Calculated properties

crystal, case, theory, Pt–O_carboxyl bond distance [Å], Pt–OH₂ distance [Å]
aqueous [Pt(C2O4)(H2O)2], "square planar, singlet, ligand bound by 2 carboxyl O; ligand, in any protonation state: oxalate", B3LYP-D4/C-PCM with no outer waters, 2.002, 2.075